First-principles data

Formula	Space group	Case	Theory	Remark	Result	observed
WGe2	I4/mmm, #139	(101) slab, slab thickness = 15.3 Å	HSEsol	doubtful: it includes the strain energy of another functional's geometry	γ_surf 1.92 J m-2	-
YAu3	Pmmn, #59	-	HSE06	-	θD from the mean sound velocity 184.1 K	-
wurtzite InN	P63mc	Ru substituting for In, 1 in 24	HSE06	-	calculated largest energy gap near the Fermi level 0.771 eV; calculated energy gap between occupied and unoccupied states 0.000 eV	undoped InN (P63mc): band gap 0.7 eV (300 K, direct)
Cs2Sr4BiSbO10	C2/m	-	r²SCAN	doubtful	hole conductivity effective mass (directional harmonic mean) 2.837 m₀	-
Al5AsSe4	Immm, #71	-	PET-OMAD-S (machine-learned potential)	-	average volume per atom 19.1 Å^3/atom	-
Cr3Fe3GeAs2	P-62m, #189	(10-10) slab, slab thickness = 10.2 Å	HSE06	doubtful: it includes the strain energy of another functional's geometry	γ_surf 0.64 J m-2	-
SrSiO3	P-1	Fe substituting for Si (site 3 of 3), 1 in 6	LDA+U	-	total spin moment per cell 4 μB; largest atomic spin magnetic moment 3.354 μB	-
Y8GeP3Te4	R-3m, #166	-	PBEsol	-	density of states N(E) averaged over approximately EF ± 0.4 eV 0.317 states/eV per atom	-
HfTiSnS6	R3, #146	-	rVV10	without LO-TO splitting	highest phonon wavenumber at q = 0 (without LO–TO splitting) 324 cm⁻¹	-
BaIr2In5	Immm	(010) surface, 11.8 Å film	PBEsol	-	γ_surf 0.90 J m-2	-
Rb2Mn3S4	Ibam	neutral Mn vacancy (site 2 of 2), 36-atom cell	r²SCAN+rVV10	not the ground state	total spin moment per cell 53 μB; largest atomic spin magnetic moment 4.328 μB	-
ScZrPd4Ga2	P-6m2, #187	Pt dopant on a Pd site (Pt_Pd) (next to 3 Ga, 4 Pd, 3 Sc and 1 Zr), 1-in-16 replacement	r²SCAN	-	density of states N(E) averaged over approximately EF ± 0.4 eV 0.530 states/eV per atom	-
ordered In0.75Ga0.125Al0.125N	Cm, #8	neutral In monovacancy (V_In) (site 2 of 6), 32 atoms/cell	HSE06	-	calculated largest energy gap near the Fermi level 0.861 eV; calculated energy gap between occupied and unoccupied states 0.861 eV; total spin moment per cell 3 μB; largest atomic spin magnetic moment 0.723 μB	-
Bi3InTe6	Cmc21, #36	(110) slab, slab thickness = 9.6 Å	HSE06	-	calculated band gap 1.43 eV	-
GaB3N3P	P3m1	-	PBEsol	-	average volume per atom 8.6 Å^3/atom	-
ordered Cd0.8Zn0.2S0.8Te0.2	I-4m2, #119	Se dopant on a S site (Se_S) (next to 4 Cd), 1-in-12 replacement	r²SCAN	-	unit-cell parameter a 4.194 angstrom; lattice parameter c 29.64 angstrom; average distance from the dopant site to its 4 nearest neighbors 2.648 angstrom; atomic volume change ΔΩ/Ω0 0.859 %	-
Li2MoOF5	Cm, #8	neutral F monovacancy (V_F) (site 2 of 3), 27 atoms/cell	r²SCAN	-	total spin moment per cell 4 μB	-
PdNi2InSb	P3m1, #156	neutral In monovacancy (V_In), vs. pure elements, 30 atoms/cell	PBEsol	-	ΔEf 2.98 eV	-
ordered Hf0.8Zr0.2S0.8Se1.2	Cm, #8	free-standing 2D crystal, layer count 2	HSE06+D3(BJ)	-	calculated band gap 1.37 eV	-
PdNiIn2Bi	P3m1, #156	-	r²SCAN	-	unit-cell parameter a 4.482 angstrom; lattice parameter c 5.921 angstrom; D_calc 9.734 g/cm³; mean nearest-neighbour distance 2.767 angstrom; min. internuclear distance 2.747 angstrom	-
V6IrNi	Pm-3	Co substituting for Ir, 1 in 4	r²SCAN	-	energy of substitution 1.56 eV	-
CdGePAs	I212121, #24	-	r²SCAN	-	average volume per atom 23.8 Å^3/atom	-
Ga4Al4N7As	Cm, #8	neutral N monovacancy (V_N) (site 2 of 7), 32 atoms/cell	LDA	-	density of states N(E) averaged over approximately EF ± 0.4 eV 0.081 states/eV per atom	-
Cu3AgGa4O8	R-3m, #166	-	PBE0+SOC	-	average volume per atom 11.2 Å^3/atom	-
AuSnBi	F-43m, #216	(110) slab, slab thickness = 9.7 Å	vdW-DF-C09	doubtful: the k-mesh, or the interpolation on it, may be too coarse	work function φ 4.24 eV	-
ordered In0.75Al0.25As0.5Sb0.5	R3m, #160	Ga dopant on an In site (Ga_In) (next to 1 As and 3 Sb), 1-in-12 replacement	PBEsol0	-	calculated largest energy gap near the Fermi level 0.623 eV; calculated energy gap between occupied and unoccupied states 0.623 eV	-
CoCuAl4	P3m1	Ga substituting for Al (next to 9 Al and 3 Cu), 1 in 16	r²SCAN	-	unit-cell parameter a 2.758 angstrom; lattice parameter c 12.56 angstrom; average distance from the dopant site to its 12 nearest neighbors 2.738 angstrom; atomic volume change ΔΩ/Ω0 0.044 %	-
HfRhCoGa	F-43m, #216	-	r²SCAN	-	calculated band gap 0.00 eV	-
MnFeCoNi	P3m1, #156	(11-20) slab, slab thickness = 4.9 Å	PBEsol	doubtful: the cells may differ in a second way, such as a distortion that only some of them made, so their differences needn't come from the stated change	γ_surf 3.09 J m-2	-
CaSn2Te3	P-3m1, #164	-	r²SCAN	-	calculated band gap 0.81 eV	-
Ca4Pd2N	I4/mmm	F substituting for N, 1 in 5	HSE06	-	energy of substitution -4.39 eV	-
Ti2Ni3Si4	Cmce	(110) surface, 4.7 Å film	r²SCAN	-	γ_surf 1.97 J m-2	-